First-principles data

the reaction Cu(hfac)(vtms)(g) + 7 (CH3)2NNH2(g) → Cu(s) + vtms(g) + 7 CH3NCH2(g) + 3 HCN(g) + 2 CO(g) + 13/2 H2(g) + 2 N2(g) + 6 HF(g) (hfac: hexafluoroacetylacetonate, vtms: vinyltrimethylsilane, SiC5H12) was studied in RPBE//rev-vdW-DF2 (remark: this method missed its lab check, putting depositions too far uphill), where its ZPE-uncorrected reaction energy (electronic energies only) equals 2.66 eV, its reaction free energy at 200 °C with each gas at 1 bar equals -14.06 eV, its reaction free energy at 300 °C with each gas at 1 bar equals -16.97 eV and its reaction free energy at 400 °C with each gas at 1 bar equals -19.91 eV.

Within harmonic transition-state theory on rev-vdW-DF2, the reaction AlH3(N(CH3)3)* → AlH2(N(CH3)3)* + H* on Al/Co-terminated CoAl(110) precovered with 6.6 CO per nm² (periodic surface cell of 0.91 square nanometres) (remark: this method missed its lab check on clean surfaces' barriers; the saddle has no imaginary mode on a rigid slab; may be too fast, as any rise to the separated fragments isn't counted) is found to have a decadic logarithm of the forward rate coefficient in s⁻¹ at 200 °C of 2.7, a decadic logarithm of the forward rate coefficient in s⁻¹ at 300 °C of 4.5, a decadic logarithm of the forward rate coefficient in s⁻¹ at 400 °C of 5.7 and a log10 of the reactive uptake coefficient at 300 °C, excluding site blocking by the layer of 0.0.

an extra Ti atom in organosilicate glass (SiCOH), CH2 bridge fraction 25% (q = 0, ensemble mean over amorphous models, lowest-energy site in each) was studied in r2SCAN (remark: the glass is a bond-switching model), where its Bader charge on the Ti atom equals 1.42 e and its total spin magnetic moment equals 2 Bohr magnetons.

An O atom (bonded to 3 Ga at 1.82 to 2.01 Å) in a-Ga-Zn-O (cation ratio Ga:Zn = 5:1) (sample 7, generated by quenching, no defect introduced) was studied in r2SCAN (remark: such values missed their lab check; a learned potential made the glass), where its ¹⁷O quadrupole coupling C_Q (eQV_zz/h) equals 5.10 MHz and its EFG asymmetry parameter η equals 0.76.

the aqueous equilibrium [Cd(C6H4O2)(H2O)3] + C6H4O2²⁻ ⇌ [Cd(C6H4O2)2(H2O)2]²⁻ + H2O (ligand, in any protonation state: catecholate) was studied in PBE0-D3(BJ)/SMD//B3LYP-D4 with no outer waters (remark: the same calculation in ωB97M-V/SMD missed its lab check; the method's mean absolute error on like measurements is 10.0 log units), where its log K for binding at 25 °C equals 14.2.

a (110) SrZrO3/BaZrO3 perovskite SL (alternating layers 1 and 1 cation planes thick, unstressed, P42/nmc structure, pseudocubic setting with a ≤ b) was studied in PBEsol on r²SCAN+rVV10 geometries (remark: this method missed its lab check), where its ε∞,aa equals 4.81, its optical dielectric constant along the b axis equals 4.81 and its ε∞ (E ∥ c) equals 4.83.

A substitutional O atom (O_C) in diamond (C) (q = -2, point group Cs, approximately C_2v) was studied in PBEsol at r²SCAN's lattice, where its average O–C bond length over 2 bonds to the defect O equals 1.377 Å.

Within HSE06 ΔSCF on r²SCAN geometries, an O atom (neighbours Ga at 1.79 Å (which has 4 O), Zn at 1.91 Å (4 O), Zn at 1.94 Å (4 O)) in amorphous InGaZnO_x (In/Ga/Zn molar ratio 1/3/6) (sample 6, generated by quenching, no defect introduced) (remark: not checked against measurements; a learned potential made the glass) is found to have an EB(O 1s) − ⟨EB(O 1s, defect-free film)⟩ of 0.10 eV.